First-principles data

Q: What does LAK on r2SCAN geometries give for an O atom (neighbours Zn at 1.90 Å (which has 3 O), In at 2.21 Å (4 O), In at 2.27 Å (4 O), In at 2.37 Å (6 O); 2.87 Å from the defect) at an O vacancy (charge +1; the missing O was bonded to 1 In and 3 Zn; nearest metals In at 2.2 Å, Zn at 2.2 Å, Zn at 2.3 Å, Zn at 2.5 Å and Zn at 3.7 Å) in amorphous In-Ga-Zn-O (In:Ga:Zn = 2:1:2) (remark: a learned potential made the glass; it may ionize in a larger cell; this form is never the stable one in HSE06)?
A: The atomic s spin population ρ_s in the PAW sphere is 0.010 electrons and the p-projected spin density integrated over the atomic PAW sphere is 0.062 electrons.

Q: What does ωB97M(2)//PBE0-D3(BJ) give for the gas-phase reaction TiMe4 + HF → TiMe3F + CH4 (remark: not checked against measurements)?
A: The reaction enthalpy at 298 K is -234.9 kJ/mol.

Task: estimate the DFT (r2SCAN) result for germanium (space group Fd-3m) substitutionally doped with boron to 8.1×10²⁰ atoms/cm³ (1.85 atomic percent) (periodic array of neutral dopants, at the undoped r2SCAN lattice, conduction band edge taken at L) (remark: not checked against measurements).
Answer: spin-orbit-induced change in the band-filling energy E_v − E_F of the undoped host at equivalent rigid-band hole doping 0.090 eV

Task: estimate the RPBE on r2SCAN geometries result for Al migration by the vacancy mechanism in Cu (space group Fm-3m) (on Cu's site, paired with a vacancy of Cu) (remark: the same calculation in r2SCAN missed its lab check on differences between solutes).
Answer: activation energy for diffusion including vacancy formation, thermal equilibrium vacancies 1.57 eV and activation energy for diffusion with a frozen-in vacancy concentration 0.60 eV

Q: What does ωB97M-V//ωB97X-D3(BJ) give for the gas-phase dissociation WF6(SMe2)⁻ (in loosely held pieces) → WF5(SMe2)⁻ + F (remark: not checked against measurements)?
A: The D(0 K) is 5.16 eV.

Task: estimate the ωB97M-V//r2SCAN+rVV10 result for the reaction O-H* + CCTBA → O-Co2(CO)6(C6H10·H)* (CCTBA = dicobalt hexacarbonyl tert-butylacetylene) on amorphous SiO2 with 4.1 OH/nm² (supercell area of 1.45 nm²) (remark: r2SCAN+rVV10 missed its lab check on barriers; its electronic state is in doubt; one patch of a glass that a learned potential made; the reference surface relaxed to a lower form; the slab has a lower form).
Answer: ΔE‡ relative to the separated reactants 0.09 eV

Q: What does r2SCAN+rVV10 give for the etch step (*N)2(*NH)Si(NH2) + HCl(g) → (*N)2(*NH)SiCl + NH3(g) (HCl replacing NH2) on a-Si3N4 with 4.3 NH2/nm² and 4.3 NH/nm² (at the silicon atom originally bound to nitrogen at 1.71, 1.71, 1.81 and 1.85 Å, with the 1.71 Å bond being cleaved, 1.16 nm² slab model) (remark: one patch of a glass that a learned potential made; one site of one small amorphous model; the saddle covers only a later part of the step; the surface is metastable, as it has a lower form)?
A: The μ_⊥(TS) − μ_⊥(initial surface) per cell, positive toward the vacuum is -0.23 e Å, the q_Hirshfeld(reacting Si, TS) is 0.51 e, the q_Hirshfeld(reacting N, TS) is -0.20 e, the q_Hirshfeld(reacting Cl, TS) is -0.18 e and the q_Hirshfeld(reacting H, TS) is 0.07 e.

Task: estimate the DFT (LDA) result for ZrO2:Be (Pca2₁, 3.12% cation-site substitution, 1.56% of O sites vacant for charge balance) (biaxially strained (0%) (001) film, one Zr31BeO63 special quasi-random supercell, monodomain state, direction 1 the long axis and direction 3 the polar axis, with P measured from fluorite) (remark: not checked against measurements).
Answer: elastic stiffness constant C11 370 GPa, elastic stiffness constant C22 374 GPa, elastic stiffness constant C33 358 GPa, elastic stiffness constant C23 126 GPa, elastic stiffness constant C13 127 GPa and elastic stiffness constant C12 154 GPa

Q: What does HSE06 ΔSCF on r2SCAN+rVV10 geometries give for a surface Hf atom (bonded to 3 O and 4 F, and to O of the adsorbate; 2.2 Å below the adsorbate-free surface's top heavy atom) beside intact adsorbed Mo(CO)6 on fluorinated m-HfO2(-111) at a coverage of 18.3 F atoms nm⁻² (adsorbate coverage of 0.76 per nm²) (remark: its lab check passed, but had no case like this; the surface is metastable, as it has a lower form; its calibration, in a metal, may not carry over; a bond of the surface opens; less sure, as electrons probably drifted into a level that the hole pulls down; less sure for a transition metal in a compound)?
A: The Hf 4f7/2 XPS peak position on a binding-energy scale zeroed at the adsorbate-free surface's vacuum level and calibrated with one measured line is 24.90 eV.

Q: What does transition-state theory on optB88-vdW//r2SCAN+rVV10 give for H2 adsorbed on amorphous Al2O3 (7.2 OH/nm²) after the reaction Ru(dmbd)(CO)3 → Ru(dmbd)(CO)2* + CO (supercell area of 1.11 nm²) (remark: not checked against measurements; one patch of a glass that a learned potential made; the slab has a lower form)?
A: The activation energy for molecular desorption from the Arrhenius equation at 250 °C is 0.05 eV, the common logarithm of k_des in s⁻¹ for the molecularly adsorbed species leaving intact at 150 °C is 11.9, the common logarithm of k_des in s⁻¹ for the molecularly adsorbed species leaving intact at 250 °C is 12.1, the common logarithm of k_des in s⁻¹ for the molecularly adsorbed species leaving intact at 350 °C is 12.1 and the common logarithm of k_des in s⁻¹ for the molecularly adsorbed species leaving intact at 450 °C is 12.2.

Task: estimate the ωB97M-V//r2SCAN+rVV10 result for HNMe2 adsorbed on bare β-Ga2O3(010) (molecular adsorbate, areal density 0.73 nm⁻²) (remark: the surface is metastable, as it has a lower form).
Answer: adsorption energy (negative if bound) -2.32 eV

Q: What does transition-state theory on RPBE//r2SCAN+rVV10 give for the reaction SiH3CH3(g) → SiH2CH3* + H* (dissociative adsorption; SiH2CH3 goes to the Sn atom and H to the Ge atom) at neighbouring atoms of two dimers in one row (bare Ge and bare Sn) on clean Ge(001)-(2×1) surface (surface supercell of 2.56 nm²) (remark: r2SCAN+rVV10 missed its lab check on barriers)?
A: The lg(r/s⁻¹) per free surface site, gas → TS, 1 Torr, 300 °C is -6.2, the lg(r/s⁻¹) per free surface site, gas → TS, 1 Torr, 400 °C is -4.9 and the lg(r/s⁻¹) per free surface site, gas → TS, 1 Torr, 500 °C is -4.0.

Q: What does transition-state theory on PBE0-D3(BJ) give for the gas-phase reaction PH2(NMe2) → PH + HNMe2 (remark: not checked against measurements; the saddle lies below the separated products; the products need a change of spin)?
A: The log10 of the first-order rate coefficient at the high-pressure limit, in s⁻¹, at 200 °C is -9.9, the log10 of the first-order rate coefficient at the high-pressure limit, in s⁻¹, at 300 °C is -5.9 and the log10 of the first-order rate coefficient at the high-pressure limit, in s⁻¹, at 400 °C is -3.0.

Task: estimate the RPBE//rev-vdW-DF2 result for the reaction Si3H8* → SiH3SiHSiH3* + H* on Ru/Si-terminated CsCl-type RuSi(110) precovered with 1.2 dmbd per nm² (1.7 nm² cell, dmbd: 2,3-dimethylbutadiene) (remark: the surface itself rearranges; the clean surface was searched harder than the layer; the clean surface's cell may differ in width).
Answer: transition-state energy relative to that on the clean surface, both referenced to the gas phase 0.45 eV

Task: estimate the DFT (r2SCAN) result for a Zn atom (bonded to 5 O at 1.99 to 2.15 Å) in low-density amorphous InGaZnO4 (5.24 g/cm³) (quenched, defect-free, sample ID 5) (remark: such values missed their lab check; a learned potential made the glass).
Answer: ⁶⁷Zn quadrupole coupling constant (C_Q) 13.3 MHz and η (EFG) 0.26

Task: estimate the scalar-relativistic PBE0 result for an isolated pair of neutral Mn and Sr atoms (lowest electronic state found, spin-unrestricted) (remark: unlike r2SCAN's).
Answer: number of unpaired electrons (n_α − n_β) at r = 1.5 Å 3 and number of unpaired electrons (n_α − n_β) at r = 2.4 Å 5

Q: What does optB88-vdW//rev-vdW-DF2 give for a layer of adsorbed N(CH3)2 on the Si-terminated PtSi(011) slab (axes labelled so that b < a < c) (A = 1.58 nm²) (remark: not checked against measurements)?
A: The average formation energy per adsorbate at a coverage of 5.1 nm⁻², relative to gas-phase CH4, NH3 and H2 is 0.50 eV.

Task: estimate the r2SCAN+rVV10 result for vacancy-compensated Be-doped Hf0.5Zr0.5O2 (monoclinic, P21/c) with 3.12% Be on cation sites and 1.56% vacancies on O sites (0% biaxial strain relative to the polar phase's (111) plane, lowest-energy orientation for this phase, one Zr16Hf15BeO63 SQS cell) (remark: not checked against measurements; the monoclinic phase is strongly distorted).
Answer: shortest pseudocubic lattice parameter 5.086 Å, intermediate pseudo-cubic cell parameter 5.162 Å and longest pseudocubic axis 5.369 Å

Task: estimate the optB88-vdW//rev-vdW-DF2 result for carbon adatom on fluorine-precovered ruthenium (0001) (11.8 × 10¹⁴ F atoms/cm²) (A = 1.02 nm²) (remark: the same calculation in rev-vdW-DF2 missed its lab check on clean surfaces).
Answer: formation energy referenced to gas-phase CH4 and H2 2.64 eV and shift in adsorption energy vs. the clean surface (positive if weaker) 1.49 eV

Q: What does one-shot HSE06 on r2SCAN+rVV10 orbitals and geometries give for a substrate-free film of 4 cation layers cut parallel to (0001) from a wurtzite-type ZnO crystal (P63mc) (2×2 supercell, 2 F⁻ adsorbed on the positive surface and as many H⁺ on the negative surface per 36 Å² cell) (remark: not checked against measurements; rough, as the bare film leaves this phase)?
A: The ΔE per surface charge pair added by HF uptake, vs. the bare slab (negative if favorable) is -2.019 eV.

Task: estimate the harmonic transition-state theory on optB88-vdW//rev-vdW-DF2 result for the reaction AlCpI* → AlI* + (Cp)* on Al-terminated Al3Ti(110) (remark: the same calculation in rev-vdW-DF2 missed its lab check on barriers).
Answer: log10 of the forward rate coefficient in s⁻¹ at 200 °C 7.2, log10 of the forward rate coefficient in s⁻¹ at 300 °C 8.1, log10 of the forward rate coefficient in s⁻¹ at 400 °C 8.8 and log10 of the reverse reaction rate per site in s⁻¹ at unit coverages and 300 °C 10.7

Q: What does rev-vdW-DF2 give for CCCHCO adsorbed on the Mo (110) facet (remark: this method missed its lab check)?
A: The formation energy relative to CH4(g), H2O(g) and H2(g) is 3.40 eV.

Task: estimate the PBEsol ΔSCF on r2SCAN geometries result for an added Mg atom (bonded to 5 O at 1.93 to 2.33 Å; 2.5 Å into the amorphous Al2O3 from the electrode's outer plane) at Mg on Al's site (2.5 Å into the amorphous Al2O3 from the electrode's outer plane) in a stack of Mo(110)/a-Al2O3/Mo(110) stack with 6.2 extra O atoms per nm² (remark: atoms' shifts narrowly missed their lab check; one small model of the interface; the stack has a lower, rebuilt form; the oxide's binding energies are probably too high).
Answer: Mg 2p core-electron binding energy (CEBE) from the Fermi level, with one-line calibration to experiment 49.17 eV

Task: estimate the LAK ΔSCF on r2SCAN geometries result for a Zn atom (neighbours O at 1.93, 2.01, 2.09, 2.15 and 2.21 Å; nearest metal In at 3.07 Å) in amorphous In-Ga-Zn-O (In:Ga:Zn = 3:2:1) (quenched, defect-free, sample ID 1) (remark: not checked against measurements; a learned potential made the glass).
Answer: Zn 2p core-level shift (CLS) from the mean Zn binding energy in the pristine film -0.10 eV